Simulation summary

vdW-DF2 run on Al2Zn13 (space group R-3m), neutral Al antisite on the Zn site (Al_{Zn}) (9-fold site), simulation box of 30 atoms finished: D(E) averaged from about 0.4 eV below to about 0.4 eV above EF = 0.266 states/eV per atom